| Crystal | Case | Method | Remark | Core-level Cu 2p3/2 binding energy (from the Fermi level, calibrated to one measured line) [eV] | Core-level Cu 2p3/2 binding-energy shift (relative to the substrate's own line) [eV] |
|---|---|---|---|---|---|
| clean Cu(111) | surface Cu atom (bonded to 9 Cu, and to F of the adsorbate; 0.1 Å above the adsorbate-free surface's top heavy atom; one of 2 alike) beside intact adsorbed AlF3, coverage 1.14 per nm² | PBEsol ΔSCF on r2SCAN+rVV10 geometries | its lab check passed, but had no case like this | 932.49 | -0.32 |